| Compound | System | Theory | Remark | Result |
|---|---|---|---|---|
| amorphous Si2N2O terminated with 1.7 NH2, 3.4 OH and 3.4 NH groups per nm² | etch step (*N)(*O)2Si(NH2) + HF(g) → (*O)2SiF(NH2) + *NH (HF breaking the Si-N back bond, with a neighbouring group of the surface as the proton's relay), at the silicon atom that originally has 1.63 and 1.64 Å Si-O bonds and 1.71 and 1.72 Å Si-N bonds, losing the 1.72 Å bond, 1.18 nm² per cell | rev-vdW-DF2//r2SCAN+rVV10 | r2SCAN+rVV10 missed its lab check on barriers; its edge-sharing tetrahedra may be unusually reactive; one patch of a glass that a learned potential made; one site of one small amorphous model; the saddle covers only part of the step; the surface is metastable, as it has a lower form | activation barrier (from the adsorbed state) 0.60 eV; transition-state energy (relative to the separated reactants) -0.34 eV; reverse barrier (from an intermediate) 0.30 eV |
| bare β-Ga2O3(010) | etch step *Ga + *OH + HBr(g) → *Ga-Br + H2O(g) (HBr turning OH into H2O; once the site has reacted with 1 HBr), 1.37 nm² cell | RPBE//r2SCAN+rVV10 | not checked against measurements; a barrierless path may exist; the barrier may be largely the molecule's release from another site; the surface is metastable, as it has a lower form | activation barrier (from the adsorbed state) 0.41 eV; transition-state energy (relative to the separated reactants) 0.34 eV; reverse barrier (from the adsorbed products) 0.97 eV |
| α-cristobalite SiO2(101) with 4.9 single silanols per nm² | reaction O-H* + SiMe4 → O-SiMe3* + CH4 (first ligand exchange), 1.63 nm² cell | r2SCAN+rVV10 | this method missed its lab check on barriers | activation barrier (from the adsorbed state) 1.80 eV; transition-state energy (relative to the separated reactants) 1.37 eV; reverse barrier (from the adsorbed products) 3.14 eV; overall barrier (largest rise from any state to a later one, desorption included) 1.80 eV |
| slab of Ge(111) whose top-layer atoms are each capped with one Cl | etch step (*Ge)3GeCl + NH3(g) → (*Ge)3Ge(NH2) + HCl(g) (NH3 replacing Cl), cell area 1.25 nm² | rev-vdW-DF2//r2SCAN+rVV10 | r2SCAN+rVV10 missed its lab check on barriers; other bonds change too | activation barrier (from an intermediate) 0.82 eV |
| amorphous phase of InGaZnO4 | reaction Ga-O + NH3 → Ga-NH2 + H-O of one molecule with one Ga-O bond, one typical bond, r(Ga–O) = 1.84 Å, CN(attacked Ga) = 4 O, CN(leaving O) = 2 Ga + 1 Zn, θ at O = 118°, 122° relative to the bond | rev-vdW-DF2 on r2SCAN+rVV10 geometries | barely checked against measurements; a learned potential made the glass; other bonds change too; probably about 0.2 eV too low, to judge by coupled cluster on molecules; the search is unsure in glasses with a metal; includes the molecule's move from another atom, where it may react more easily; the attacked bond doesn't fully break | activation barrier (from the molecule's lowest state beside the bond) 1.71 eV |
| hydroxylated HfO2(-111) of the monoclinic phase, with 2.3 terminal and 2.3 bridging OH groups per nm² | reaction OH* + NH3 → NH2* + H2O (surface group's replacement), cell area 1.31 nm² | HSE06-D3(BJ)//r2SCAN+rVV10 | not checked against measurements; no saddle was found; the barrier may be largely the molecule's release from another site | activation barrier (from the adsorbed state) 2.14 eV |
| unpassivated GaAs(110) surface | etch step *GaCl2 + Cl2(g) → *GaCl2-Cl + Cl (on 1 As), where Cl is shared with Ga (Cl2 splitting its Cl-Cl bond; once the site has reacted with 2 Cl2), cell area 1.35 nm² | RPBE//r2SCAN+rVV10 | not checked against measurements; a barrierless path may exist; a higher saddle may lie on the way; a lower path may exist; the molecule first splits at other atoms; the saddle covers only a later part of the step | activation barrier (from the start of the path) 0.25 eV; transition-state energy (relative to the separated reactants) -2.19 eV |
| Si(100)-2×1 with the dangling bond of every dimer atom saturated by one H | etch step (*Si)2(*SiH)Si• + HCl(g) → (*Si)2(*SiH)SiCl + H(g) (the dangling bond taking Cl from HCl), cell area 1.18 nm² | HSE06-D3(BJ)//r2SCAN+rVV10 with a ωB97M-V cluster correction | r2SCAN+rVV10 missed its lab check on barriers; semilocal DFT tends to lower or remove radicals' barriers | activation barrier (from the adsorbed state) 0.97 eV; transition-state energy (relative to the separated reactants) 0.80 eV; reverse barrier (from the adsorbed products) 0.53 eV; overall barrier (largest rise from any state to a later one, desorption included) 0.97 eV |
| otherwise clean InAs(110) | reaction Al(CH3)2* → AlCH3* + CH3* (decomposition of an adsorbed fragment; the group's CH3 moves to a surface In atom that is bonded to its site, and its Al atom bonds to a surface As atom that is two bonds from its site) at two bonded surface atoms (In-CH3 and As-Al(CH3)2), 1.57 nm² cell | r2SCAN+rVV10 | this method missed its lab check on barriers; the surface rearranged as it relaxed | activation barrier (from the start of the path) 0.88 eV; reverse barrier 0.33 eV |
| zinc-blende ZnS(110), with one H2S for each top Zn, a third of them split into SH and H | reaction S-H* + AlMe3 → S-AlMe2* + CH4 (first ligand exchange), 1.22 nm² cell | r2SCAN+rVV10 | this method missed its lab check on barriers; the reference surface relaxed to a lower form | activation barrier (from the adsorbed state) 0.25 eV; transition-state energy (relative to the separated reactants) -0.72 eV; reverse barrier (from the adsorbed products) 1.96 eV |
| Si0.5Ge0.5(100)-(2×1):Cl (one Cl per dimer atom) | etch step (*Si)GeCl3 + *Ge-Cl → *Si + *Ge + GeCl4(g) (GeCl4 leaving, with a neighbour's Cl; once the site has reacted with 2 Cl2), at the Ge that starts bonded to Cl at 2.18, Cl at 2.18, Cl at 2.19, Cl at 2.78 and Si at 2.53 Å, whose 2.53 Å bond breaks, 1.22 nm² cell | rev-vdW-DF2//r2SCAN+rVV10 | r2SCAN+rVV10 missed its lab check on barriers; a higher saddle may lie on the way; includes the strain of a crowded layer; one random arrangement of the alloy; the saddle covers only a later part of the step | activation barrier (from the start of the path) 0.10 eV; overall barrier (largest rise from any state to a later one, desorption included) 0.26 eV |
| diamond(100)-(2×1), with one H on each dimer atom | etch step (*C)2(*CH)CH + CH3(g) → (*C)2(*CH)C• + CH4(g) (CH3• taking H), 1.01 nm² cell | r2SCAN+rVV10 | this method missed its lab check on barriers; semilocal DFT tends to lower or remove radicals' barriers | activation barrier (from the adsorbed state) 0.42 eV; transition-state energy (relative to the separated reactants) 0.30 eV; reverse barrier (from the adsorbed products) 0.54 eV |